DFT-PBEsol run on rutile SnO2 [P42/mnm], (100) surface, 14.5 Å film finished: ionization potential = 7.97 eV [experiment: SnO2 (P42/mnm): ionisation energy 7.9 eV]